CdBe<sub>3</sub>SeTe<sub>3</sub> [#160]
functional: r²SCAN
volume: 24.1 Å3/atom

HgCu<sub>2</sub>GeTe<sub>2</sub>SSe [#8]
functional: PET-MAD-S 1.6 (machine-learned potential)
volume: 25.1 Å3/atom